Calculated properties

Crystal; Symmetry; Case; Method; Remark; Conduction band minimum below the vacuum level [eV]
bismuth disulfide(001) slab; C2/m; S-terminated, with S and Bi beneath, from the bulk band edges; r2SCAN+rVV10; -; 4.59
lanthanum dioxymonocyanamide(01-11) slab; P-3m1; O-terminated, with N beneath, from the bulk band edges; HSE06 hybrid DFT; -; 0.86
C5A3 (pentacalcium trialuminate); -; (100) face, CaAl2O4-terminated, with 2 O beneath, from the bulk band edges; r2SCAN meta-GGA; -; 1.91
Cu2SiSe3(001) slab; Cc; terminated by half a layer of Se, with 2 Se beneath, from the bulk band edges; r2SCAN meta-GGA; -; 4.93
BaRe2O8·H2O; P-1; (001) surface, ending in half a plane of H over half a plane of O, half a plane of H and O, from the bulk band edges; HSE06 hybrid DFT; -; 3.07
KPrSiS4; P21; (001) surface, ending in K over S, from the bulk band edges; HSE06 hybrid DFT; 4f levels left out; 1.42
strontium hydroxide(101) slab; Pnma; terminated by half a layer of O, with 2 H beneath, from the bulk band edges; HSE06 hybrid DFT; -; 0.62
Ca4GeSe5(110) slab; I4; CaSe-terminated, with CaSe, CaSe and CaSe beneath, from the bulk band edges; HSE06 hybrid DFT; -; 2.08